{"compound": "Rh₂B", "space_group": "Pnnm", "method": "PET-OMat-S (machine-learned potential)", "remark": "without LO-TO splitting", "highest phonon wavenumber at q = 0 (without LO–TO splitting) [cm^-1]": 599}